First-principles data

Crystal & Symmetry & System & Method & Remark & Magnetization M [μB/atom] \\
\hline
Cr₂GaC(112̄0) surface & R3̄m & 7.1 Å thick layer & r²SCAN & - & 0.96 \\
AmP(1 1 0) surface & Fm3̄m & 6.0 Å thick layer & HLE17 & - & 3.01 \\
Cs₂MoOF₅(1 0 0) surface & I4mm & 6.4 Å thick layer & r²SCAN & - & 0.11 \\
Mn₆Sn₂CN & C2/m & - & HSE06 & doubtful: it relaxed to a cell whose proportions differ from the given one's by over 8% & 2.46 \\
MnAuCuAl & F-43m & - & PBEsol & - & 0.91 \\
Ba₂SrMnS₆ & Fm3̄m & - & r²SCAN & - & 0.38 \\
HfMoSn2Se8 & C2/m & sheet, 2 layers & PBEsol & not the ground state & 0.00 \\
YTiF₆(0 0 1) surface & Fm3̄m & 8.2 Å thick layer & PBEsol & - & 0.12 \\
RbVBr₃(101̄0) surface & P6₃/mmc & 19.0 Å thick layer & HSE06 & - & 0.60 \\
EuRhSi₃ & I4mm & - & r²SCAN & - & 1.34 \\
TiIn & - & (001) film, about 10 Å thick ({10-10} on the underlying hexagonal axes), with Ga for the outermost In & PBEsol & - & 0.47 \\
EuPd3 & - & (111) film, about 7 Å thick, with Y for the outermost Eu & r²SCAN & - & 0.54 \\
Er₂O₂Se & P3̄m1 & - & PBEsol+SOC & - & 1.12 \\
MnFe₂Co(1 1 0) surface & Pmm2 & 7.9 Å thick layer & r²SCAN & - & 2.82 \\
AgNi₂GaF₈ & Cmmm & - & r²SCAN & - & 0.33 \\
AgFeO₂ & - & (001)-oriented film, roughly 10 angstroms thick, using the ordered phase's crystallographic axes & PBEsol & - & 0.51 \\
VSnSe₄ & P2/m & - & r2SCAN+D3(BJ) & - & 0.19 \\
perovskite YRuO₃(1 0 0) surface & - & 5.8 Å thick layer & r²SCAN & - & 0.20 \\
Pt₇Ni₂ & P3̄1m & - & PBEsol & - & 0.36 \\
Mn₃Fe(1 0 0) surface & I4/mmm & 7.0 Å thick layer & PBEsol & doubtful & 1.04 \\
BaSrFe4Se8 & P4/m & - & r²SCAN & not the ground state & 0.86 \\
Ni4ZnO5 & C2/m & (100) surface, 8.5 Å film & HSE06 & not the ground state & 0.40 \\
Co₃Cu(1 1 0) surface & P4/mmm & 8.7 Å thick layer & LDA & - & 1.21 \\
Sr₂Ag₂NiO₂Se₂(1 0 0) surface & I4/mmm & 7.9 Å thick layer & HSE06 & - & 0.11 \\